- cubic BN (F-43m) with Be on 3.12% of the B sites (2.7×10²¹ cm⁻³), periodic array of neutral dopants, at the undoped r2SCAN lattice, no spin-orbit coupling: LAK on r2SCAN geometries (remark: not checked against measurements) no. of itinerant holes per dopant atom 1